Computed values

When amorphous SiAlBOx (Si:Al:B = 58:37:5) is calculated with r2SCAN with HSE06's shift (remark: a learned potential made the glass), the theoretical Tauc gap is 6.52 eV and the refractive index at 633 nm is 1.511.